Computed values

r2SCAN+rVV10 predicts that GeO2 in P-3m1 has a shear modulus G of 51 GPa and an elastic modulus of 126 GPa. In experiments on GeO2 (amorphous, glass), the Young's modulus is 43.3 GPa. In experiments on GeO2 (amorphous, vitreous), the shear modulus is 18.1 GPa (298 K). r2SCAN+rVV10 predicts that UPtN2Br2 in #51 has a formation enthalpy of -0.64 eV per atom. r2SCAN+rVV10 predicts that NbAcO4 in #88 has a ρ of 7.03 g/cm3, a decomposition energy ΔEd (compound minus competing phases) of -99 meV per atom and a cohesive energy per atom of 7.13 eV per atom. GGA-PBE gives UNI in P4/nmm a largest atomic magnetic moment of 1.57 μ_B, a saturation magnetisation μ_0M_s of 0.29 T, an abs((N_↑ − N_↓)/(N_↑ + N_↓)) at EF of 100 % and a magnetic energy difference ΔE = E_other − EFM (lowest-energy other order) of 1 meV per magnetic atom.